Computed values

According to rev-vdW-DF2, CCCHCHCHCC_ads on ruthenium (10-15) has a shortest bond from adsorbate C to surface Ru of 2.03 Å and a longest C-C bond length within the adsorbate of 1.43 Å.